Compound  lab value  Method  Mass per unit volume [g/cm3]  ΔE vs. competing phases [meV atom⁻¹]  Cohesive energy (E_coh) [eV atom⁻¹]
HT-clinoenstatite MgSiO3  MgSiO3 (enstatite, Pbca): density = 3.19 g/cm³  r2SCAN  3.10  7  6.04